First-principles data

compound	space group	functional	remark	K0 [GPa]
lanthanum gold oxide (LaAuO)	No. 129	PBEsol	-	83
Cs₂GeCl₅I	No. 107	PBEsol	-	12
intermetallic TaNb₃Ru₂	No. 38	r2SCAN	-	232
intermetallic Ni₅Al	No. 59	MEAM (force field)	doubtful: it relaxed to a cell whose proportions differ from the given one's by over 8%	182
Rb4K8SbAsBi2	Imm2	MACE-MPA-0+D3(BJ) (machine-learned potential)	-	12
Pt₄Ta₄Si₃Ge	No. 8	MACE-MPA-0 (machine-learned potential)	-	161
intermetallic Ba₃Ag₈	No. 71	PBEsol	-	44
Nb₄Ta₃CN₆	No. 156	PBEsol	-	339
strontium gold oxide (Sr₄Au₂O)	No. 139	MACE-MPA-0 (machine-learned potential)	-	35
titanium thallium tin carbide (Ti₆TlSnC₂)	No. 225	HSEsol	-	177
Al₂Ga₂Ba₂Se₅S₃	No. 1	PET-OMAD-S+D3(BJ) (machine-learned potential)	-	34
intermetallic Ti₈Ni₂CuAg	No. 139	r2SCAN	-	138